{"compound": "wurtzite GaN alloyed with Sc at 41.7% of the cation sites", "system": "(0001) film, εxx = εyy = +2%, single SQS cell (Ga₂₈Sc₂₀N₄₈)", "method": "DFT-PBEsol", "remark": "not checked against measurements", "lattice constant a [Å]": 3.398, "lattice constant c [Å]": 5.031}
{"compound": "polar orthorhombic (Pca21) HfO2 with La on 12.5% of the cation sites and W on 6.25% of the cation sites", "system": "stress-free, one quasi-random Hf26La4W2O64 cell", "method": "DFT-PBEsol", "remark": "not checked against measurements", "lattice constant a [Å]": 5.312, "unit-cell parameter b [Å]": 5.099, "lattice constant c [Å]": 5.120}